{"formula": "Mg₂La₃In", "sg": "C2/m", "case": "Sn_In defect, 1-in-4 replacement", "xc": "GGA-PBEsol", "substitutional energy [eV]": -0.64}
{"formula": "Ba₂Cu₃VS₆", "sg": "C2/c", "case": "P_S defect (4-fold site), 1-in-12 replacement", "xc": "r²SCAN", "substitutional energy [eV]": 1.40}
{"formula": "Hf₂Pt₃Ni₃", "sg": "P6₃/mmc", "case": "Ti_Hf defect (site 2 of 2), 1-in-12 replacement", "xc": "SOGGA", "substitutional energy [eV]": 0.59}
{"formula": "Sc₃CP", "sg": "Cmcm", "case": "S_C defect, 1-in-6 replacement", "xc": "HSE", "remark": "doubtful: it includes the strain energy of another functional's geometry", "substitutional energy [eV]": -2.42}
{"formula": "MnZnGa₂", "sg": "P4/mmm", "case": "Cu_Zn defect, 1-in-8 replacement", "xc": "GGA-PBEsol", "substitutional energy [eV]": -0.31}
{"formula": "Li₂LaAlO₄", "sg": "I-42m", "case": "Mg_Li defect, 1-in-8 replacement", "xc": "HSE", "substitutional energy [eV]": 2.64}
{"formula": "MgZn₅SSe₅", "sg": "Cm", "case": "Li_Zn defect (site 1 of 5), 1-in-15 replacement", "xc": "GGA-PBEsol", "substitutional energy [eV]": 0.24}
{"formula": "beta-GaN", "case": "Rh_Ga defect, 1-in-16 replacement", "xc": "GAM", "substitutional energy [eV]": 4.53}
{"formula": "La₂NiAl₄Ge₂", "sg": "I4/mmm", "case": "Y_La defect, 1-in-8 replacement", "xc": "r²SCAN", "substitutional energy [eV]": -0.08}
{"formula": "W₂MoGe₃Si₃", "sg": "Fmm2", "case": "Zn_Si defect (next to 1 Ge, 4 Mo, 4 Si and 1 W), 1-in-12 replacement", "xc": "r²SCAN+SOC", "remark": "doubtful: it includes the strain energy of another functional's geometry", "substitutional energy [eV]": 0.98}
{"formula": "HfNb₂Mo", "sg": "P4/mmm", "case": "Pb_Nb defect, 1-in-16 replacement", "xc": "r²SCAN", "substitutional energy [eV]": 0.56}
{"formula": "ScAg₂Sb", "sg": "P4/mmm", "case": "Ta_Sc defect, 1-in-8 replacement", "xc": "AM05", "remark": "doubtful: it includes the strain energy of another functional's geometry", "substitutional energy [eV]": 2.38}
{"formula": "In₂Al₅As₅Sb₂", "sg": "Cm", "case": "Pb_In defect (site 2 of 2), 1-in-6 replacement", "xc": "WC", "remark": "doubtful: it includes the strain energy of another functional's geometry", "substitutional energy [eV]": 1.24}
{"formula": "TiTa₂", "sg": "I4/mmm", "case": "Hf_Ta defect, 1-in-18 replacement", "xc": "PET-OMat-S (machine-learned potential)", "substitutional energy [eV]": 0.18}
{"formula": "Mg₄La₂PtCu", "sg": "Amm2", "case": "Zn_Cu defect, 1-in-4 replacement", "xc": "GGA-PBEsol", "substitutional energy [eV]": -0.06}
{"formula": "Nb₃Cr₃C", "sg": "Fd-3m", "case": "Ta_Nb defect, 1-in-12 replacement", "xc": "HSE", "substitutional energy [eV]": -0.24}